KBO$_{2}$ (R$\bar{3}$c) by HSE06, on the structure from r2SCAN, of the electrons alone, at long wavelengths → HSE06-calculated refractive-index anisotropy Δn 0.102, index of refraction calculated with HSE06 1.506; vs experiment: refractive index 1.45 (at 589 nm, least principal value)
LaCF (C2/m) by r2SCAN meta-GGA → ρ$_{calc}$ 5.67 g/cm3, energy above the lowest-energy combination of other phases -33 meV/atom, cohesive energy 6.36 eV/atom, DOS(E$_{F}$) 0.26 per eV per atom
Co$_{2}$NpPa (P222$_{1}$) by r2SCAN meta-GGA → current spin polarisation (positive for majority spin) 0.0 %, ħω_p (minimum over directions) 0.91 eV, largest principal value of the plasma frequency tensor 1.56 eV, ρλ 30.5 10⁻¹⁶ Ω m², best-axis resistivity scaling figure of merit ρ$_{0}$ × λ 22.5 10⁻¹⁶ Ω m², ρλ along the worst axis 53.1 10⁻¹⁶ Ω m²
In$_{2}$Mg$_{3}$Li (P4/mmm) by r2SCAN meta-GGA → r2SCAN resistivity of a square wire of width 8 nm at 300 K 13.8 micro-ohm cm
TaLaON$_{2}$ (C2) by r2SCAN meta-GGA → cell volume per atom 13.3 Å³/atom
Mg6PdAl2 (P-62m), wavelength: 532, thickness: 10 by DFT (PBE) → C* (CIE L*C*h) 1, solar absorptance of a flat surface 18 %, light transmittance τ$_{v}$ of a layer of thickness 10 nm under daylight illumination 18 %, hyperbolic bandwidth 0.00 eV, polarised reflectance contrast ΔR at 532 nm 2 points
CsICl (I4/mmm) by HSE06 hybrid DFT → calculated smallest direct band-gap energy E$_{g}$,dir 3.17 eV
GaCu$_{2}$Ba$_{2}$ (P$\bar{3}$m1) by PBEsol with the coupling to phonons → electronic specific heat coefficient γ 19.78 mJ/(mol K²)
Os$_{2}$PrSi$_{2}$ (I4/mmm) by r2SCAN meta-GGA (remark: 4f levels left out) → calculated VBM–CBM gap 0.00 eV
Bi$_{2}$O$_{2}$S (Pnnm) by r2SCAN+rVV10 (remark: without LO-TO splitting) → highest optical phonon frequency at Γ 545 1/cm
Au$_{2}$CuKS$_{2}$ (P2/c) by r2SCAN meta-GGA (remark: without LO-TO splitting) → highest optical phonon frequency at Γ 389 1/cm
Zr5FeSn2 (I4/mcm), pair: Fe Sn by a learned potential → energy change ΔE for the most favourable interchange of two atoms with a machine-learned force field 0.57 eV, ML-potential energy of the most stable other small-cell ordering relative to this one 47 meV/atom